Q: What does DFT-HSE06 give for C on O's site next to Nb on Hf's site in monoclinic HfO2 (space group P21/c) (charge +2, spin 1/2, on the O site with 3 Hf at a mean 2.08 Å, about C1 symmetry, nucleus: Hf with 7 O at 2.04 to 2.29 Å, 3.06 Å from the atom with the most spin) (remark: hardly checked against measurements for such a metal; the isotropic part lacks core polarization)?
A: The Hf-177 isotropic HFCC is 15.9 MHz and the dipolar ¹⁷⁷Hf hyperfine coupling constant T (A∥ = a_iso + 2T) is 1.08 MHz.